Simulation summary

According to r2SCAN+rVV10, CsNa5Te3 (Cmcm) has a heat of formation of -1.12 eV per atom.